Within r2SCAN meta-GGA, V₃W₅ in Im3̄m, cubic (on the lattice of Nb3W5) is found to have a resistivity at 300 K of 8.7 μΩ cm.
Within r2SCAN meta-GGA, BeCl₄Li₂ in I4̄2m, tetragonal (on the lattice of BeLi2Br4) (remark: without LO-TO splitting) is found to have a highest zone-center phonon frequency of 498 cm⁻¹.